Compound	Functional	Remark	Barrier height ΦBn [eV]	Barrier height ΦBp [eV]
Lu on ZnSe(001)	r²SCAN with HSE06 band edges	this method failed a lab check: a barrier's change between two contacts on one III–V crystal; this method failed a lab check: a barrier's change between two nitrides or other such compounds on Si or Ge	0.66	1.63